Calculated properties

Within HSE06 on r2SCAN geometries, a Ga atom (neighbours O at 1.86, 1.87 and 1.89 Å; H at 1.52 Å; nearest metal Ga at 3.03 Å; 1.52 Å from the defect) at an O vacancy holding one H (charge -1; as H on metal; the missing O was bonded to 3 Ga; nearest metals Ga at 2.0 Å, Ga at 2.0 Å, Ga at 2.6 Å, In at 3.2 Å and Ga at 3.3 Å) in amorphous In-Ga-O with In:Ga = 1:2 (remark: such values missed their lab check; a learned potential made the glass; metals trap two of the electrons, and in HSE06 such forms are almost never as stable as charge +1) is found to have a C_Q(⁷¹Ga) of -28.4 MHz and an EFG asymmetry parameter η of 0.07.
Within HSE06 on r2SCAN geometries, a Ga atom (bonded to 4 O; to 5 O without the defect; 2.20 Å from the defect) at an O vacancy (charge +2; the missing O was bonded to 3 Ga; nearest metals Ga at 1.9 Å, Ga at 2.2 Å, Ga at 2.9 Å, Ga at 3.0 Å and Ga at 3.2 Å) in amorphous Ga2O3 (remark: such values missed their lab check; a learned potential made the glass; includes a lasting rearrangement of the glass) is found to have a C_Q(⁷¹Ga) of 19.2 MHz.
Within HSE06 on r2SCAN geometries, a Ga atom (bonded to 4 O; to 5 O without the defect; 3.93 Å from the defect) at interstitial H (charge -1; as a hydroxyl; nearest metals In at 2.6 Å, In at 2.7 Å, In at 2.7 Å, In at 2.8 Å and In at 2.9 Å) in In-Ga-Zn oxide (amorphous, 2:3:1 metal atomic ratio) (remark: such values missed their lab check; a learned potential made the glass; it may ionize in a larger cell; metals trap two of the electrons, and in HSE06 such forms are almost never as stable as charge +1; includes a lasting rearrangement of the glass) is found to have a C_Q(⁷¹Ga) of 26.5 MHz.
Within LAK on r2SCAN geometries, a Ga atom (bonded to 4 O; 3.38 Å from the defect) at an O vacancy (charge +2; the missing O was bonded to 1 Ga and 2 Zn; nearest metals Zn at 2.5 Å, Zn at 2.5 Å, Ga at 2.8 Å, Ga at 3.1 Å and Ga at 3.4 Å) in amorphous Ga-Zn-O with Ga:Zn = 1:1 (remark: such values missed their lab check; a learned potential made the glass; includes a lasting rearrangement of the glass) is found to have a C_Q(⁷¹Ga) of 12.7 MHz.
A Ga atom (bonded to 4 O; 3.23 Å from the defect) at an O vacancy (charge 0; the missing O was bonded to 2 Ga and 1 Zn; nearest metals Zn at 1.6 Å, Ga at 1.7 Å, Ga at 2.4 Å, Ga at 3.1 Å and Ga at 3.2 Å) in amorphous Ga-Zn-O with Ga:Zn = 2:1 was studied in r2SCAN (remark: such values missed their lab check; a learned potential made the glass), where its C_Q(⁷¹Ga) equals 14.2 MHz and its EFG asymmetry parameter η equals 0.80.
Within r2SCAN, a Ga atom (bonded to 4 O; 3.57 Å from the defect) at an O vacancy holding one H (charge -1; as H on metal; the missing O was bonded to 3 In; nearest metals In at 1.7 Å, In at 1.8 Å, In at 2.2 Å, Zn at 3.1 Å and In at 3.2 Å) in amorphous InGaZnO4 (remark: such values missed their lab check; a learned potential made the glass; it may ionize in a larger cell; metals trap two of the electrons, and in HSE06 such forms are almost never as stable as charge +1) is found to have a C_Q(⁷¹Ga) of -16.1 MHz and an EFG asymmetry parameter η of 0.35.
A Ga atom (bonded to 4 O; 3.97 Å from the defect) at an O vacancy (charge 0; the missing O was bonded to 2 In and 2 Ga; nearest metals Ga at 1.0 Å, Ga at 2.2 Å, In at 2.2 Å, In at 2.8 Å and Ga at 3.2 Å) in amorphous In-Ga oxide (In:Ga = 1:5) was studied in LAK on r2SCAN geometries (remark: such values missed their lab check; a learned potential made the glass), where its C_Q(⁷¹Ga) equals 22.9 MHz.
A Ga atom (bonded to 5 O at 1.83 to 2.03 Å) in amorphous Ga-Zn-O with Ga:Zn = 5:1 (defect-free quenched configuration #5) was studied in r2SCAN (remark: such values missed their lab check; a learned potential made the glass), where its C_Q(⁷¹Ga) equals 17.8 MHz and its EFG asymmetry parameter η equals 0.57.
A Ga atom (bonded to 4 O; 3.51 Å from the defect) at interstitial H (charge -1; as a hydroxyl; nearest metals Ga at 2.5 Å, Zn at 2.6 Å, Ga at 2.7 Å, Zn at 2.7 Å and Zn at 2.7 Å) in amorphous Ga-Zn-O with Ga:Zn = 1:2 was studied in HSE06 on r2SCAN geometries (remark: such values missed their lab check; a learned potential made the glass; metals trap two of the electrons, and in HSE06 such forms are almost never as stable as charge +1), where its C_Q(⁷¹Ga) equals 11.1 MHz.
A Ga atom (bonded to 4 O; 3.27 Å from the defect) at interstitial H (charge +1; as a hydroxyl; nearest metals Zn at 2.4 Å, Ga at 2.4 Å, Zn at 2.6 Å, In at 2.7 Å and Ga at 3.3 Å) in In-Ga-Zn oxide (amorphous, 1:1:4 metal atomic ratio) was studied in r2SCAN (remark: such values missed their lab check; a learned potential made the glass; includes a lasting rearrangement of the glass), where its C_Q(⁷¹Ga) equals 6.7 MHz and its EFG asymmetry parameter η equals 0.87.
A Ga atom (bonded to 4 O; 2.89 Å from the defect) at an O vacancy with one H 2.9 Å away (charge -1; as H on metal; the missing O was bonded to 2 In, 1 Ga and 1 Zn; the metals nearest to the vacant site are In at 1.4 Å, Ga at 1.7 Å, In at 2.5 Å, Zn at 2.5 Å and In at 3.6 Å) in In-Ga-Zn oxide (amorphous, 3:1:1 metal atomic ratio) was studied in LAK on r2SCAN geometries (remark: such values missed their lab check; a learned potential made the glass; metals trap two of the electrons, and in HSE06 such forms are almost never as stable as charge +1), where its C_Q(⁷¹Ga) equals -20.0 MHz.
A Ga atom (bonded to 4 O; 2.92 Å from the defect) at interstitial H (charge -1; as H on metal; nearest metals Zn at 1.6 Å, Ga at 2.9 Å, In at 3.0 Å, Zn at 3.0 Å and In at 3.5 Å) in In-Ga-Zn oxide (amorphous, 2:1:2 metal atomic ratio) was studied in r2SCAN (remark: such values missed their lab check; a learned potential made the glass; usually not the lowest form at this charge; the sign means little, as η is near 1), where its C_Q(⁷¹Ga) equals -20.3 MHz and its EFG asymmetry parameter η equals 0.92.
A Ga atom (bonded to 4 O; 2.73 Å from the defect) at interstitial H (charge +1; as a hydroxyl; nearest metals Ga at 2.3 Å, Ga at 2.4 Å, Ga at 2.7 Å, Ga at 3.0 Å and Ga at 3.0 Å) in In-Ga-Zn oxide (amorphous, 1:4:1 metal atomic ratio) was studied in r2SCAN (remark: such values missed their lab check; a learned potential made the glass), where its C_Q(⁷¹Ga) equals 21.6 MHz and its EFG asymmetry parameter η equals 0.49.
A Ga atom (bonded to 4 O at 1.84 to 1.89 Å) in amorphous In-Ga-O with In:Ga = 2:1 (defect-free quenched configuration #8) was studied in HSE06 on r2SCAN geometries (remark: such values missed their lab check; a learned potential made the glass), where its C_Q(⁷¹Ga) equals -14.4 MHz.
A Ga atom (bonded to 4 O; 3.76 Å from the defect) at interstitial H (charge +1; as a hydroxyl; nearest metals Ga at 2.4 Å, Ga at 2.4 Å, In at 2.8 Å, In at 2.9 Å and Ga at 3.0 Å) in amorphous In-Ga-O with In:Ga = 1:1 was studied in LAK on r2SCAN geometries (remark: such values missed their lab check; a learned potential made the glass; includes a lasting rearrangement of the glass), where its C_Q(⁷¹Ga) equals 17.7 MHz.
Within r2SCAN, a Ga atom (bonded to 4 O; 3.68 Å from the defect) at an O vacancy (charge +2; the missing O was bonded to 1 In, 1 Ga and 2 Zn; nearest metals Zn at 2.2 Å, Ga at 2.3 Å, Zn at 2.4 Å, In at 2.6 Å and Zn at 3.4 Å) in In-Ga-Zn oxide (amorphous, 2:1:3 metal atomic ratio) (remark: such values missed their lab check; a learned potential made the glass) is found to have a C_Q(⁷¹Ga) of 19.6 MHz and an EFG asymmetry parameter η of 0.46.
Within LAK on r2SCAN geometries, a Ga atom (bonded to 4 O; 3.65 Å from the defect) at interstitial H (charge -1; as a hydroxyl; nearest metals Zn at 2.7 Å, Ga at 2.7 Å, Ga at 2.9 Å, In at 2.9 Å and Ga at 3.2 Å) in amorphous In-Ga-Zn oxide (In:Ga:Zn = 1:3:2) (remark: such values missed their lab check; a learned potential made the glass; metals trap two of the electrons, and in HSE06 such forms are almost never as stable as charge +1) is found to have a C_Q(⁷¹Ga) of 19.7 MHz.
Within r2SCAN, a Ga atom (bonded to 5 O at 1.86 to 1.98 Å) in amorphous In-Ga oxide (In:Ga = 3:1) (defect-free, quenched sample 6) (remark: such values missed their lab check; a learned potential made the glass; the sign means little, as η is near 1) is found to have a C_Q(⁷¹Ga) of 9.5 MHz and an EFG asymmetry parameter η of 0.94.
Within r2SCAN, a Ga atom (neighbours O at 1.83, 1.84, 2.06 and 2.30 Å; H at 1.59 Å; nearest metal Zn at 3.00 Å; 1.59 Å from the defect) at an O vacancy holding one H (charge -1; as H on metal; the missing O was bonded to 2 In and 2 Ga; nearest metals Ga at 1.6 Å, In at 2.1 Å, Ga at 2.2 Å, In at 2.8 Å and Zn at 3.4 Å) in In-Ga-Zn oxide (amorphous, 3:2:1 metal atomic ratio) (remark: such values missed their lab check; a learned potential made the glass; it may ionize in a larger cell; metals trap two of the electrons, and in HSE06 such forms are almost never as stable as charge +1) is found to have a C_Q(⁷¹Ga) of 32.1 MHz and an EFG asymmetry parameter η of 0.52.
A Ga atom (bonded to 4 O; 3.91 Å from the defect) at an O vacancy (charge +2; the missing O was bonded to 4 In; nearest metals In at 2.2 Å, In at 2.4 Å, In at 2.7 Å, In at 2.8 Å and In at 3.5 Å) in In-Ga-Zn oxide (amorphous, 10:1:1 metal atomic ratio) was studied in r2SCAN (remark: such values missed their lab check; a learned potential made the glass), where its C_Q(⁷¹Ga) equals -15.9 MHz and its EFG asymmetry parameter η equals 0.46.
A Ga atom (bonded to 4 O; 3.22 Å from the defect) at an O vacancy with one H 2.4 Å away (charge -1; as H on metal; the missing O was bonded to 4 Zn; the metals nearest to the vacant site are Zn at 1.6 Å, Zn at 1.6 Å, Zn at 1.8 Å, Zn at 2.3 Å and Zn at 3.2 Å) in amorphous Ga-Zn-O with Ga:Zn = 1:5 was studied in r2SCAN (remark: such values missed their lab check; a learned potential made the glass; the structure isn't a minimum in HSE06; it may ionize in a larger cell; metals trap two of the electrons, and in HSE06 such forms are almost never as stable as charge +1), where its C_Q(⁷¹Ga) equals -14.6 MHz and its EFG asymmetry parameter η equals 0.13.
Within r2SCAN, a Ga atom (bonded to 4 O; 3.62 Å from the defect) at an O vacancy holding one H (charge -1; as H on metal; the missing O was bonded to 1 In, 1 Ga and 1 Zn; nearest metals Zn at 1.5 Å, Ga at 1.8 Å, In at 2.0 Å, Ga at 2.7 Å and Zn at 3.5 Å) in In-Ga-Zn oxide (amorphous, 2:1:1 metal atomic ratio) (remark: such values missed their lab check; a learned potential made the glass; the structure isn't a minimum in HSE06; it may ionize in a larger cell; metals trap two of the electrons, and in HSE06 such forms are almost never as stable as charge +1) is found to have a C_Q(⁷¹Ga) of 19.8 MHz and an EFG asymmetry parameter η of 0.72.
A Ga atom (bonded to 5 O; to 4 O without the defect; 3.37 Å from the defect) at interstitial H (charge -1; as H on metal; nearest metals Zn at 1.7 Å, Ga at 1.9 Å, Ga at 2.8 Å, In at 2.8 Å and Zn at 2.9 Å) in In-Ga-Zn oxide (amorphous, 1:3:6 metal atomic ratio) was studied in r2SCAN (remark: such values missed their lab check; a learned potential made the glass; usually not the lowest form at this charge), where its C_Q(⁷¹Ga) equals 19.0 MHz and its EFG asymmetry parameter η equals 0.88.